## 3C-SiC, silicon-site manganese (Mn$_\text{Si}$), 3C polytype, charge 0, spin 3/2, about Cs symmetry, nucleus: C with 3 Si at 1.87 to 1.89 Å and 1 Mn at 1.97 Å, 1.97 Å from the atom with the most spin, mean of 2 alike
HSE06 results
principal ¹³C hyperfine coupling constant of smallest magnitude: -16.8 MHz
intermediate-magnitude principal value of the ¹³C hyperfine tensor: -19.0 MHz
¹³C hyperfine principal value A$_{zz}$ (largest in magnitude): -32.5 MHz
core polarisation term of the ¹³C isotropic HFCC: 7.64 MHz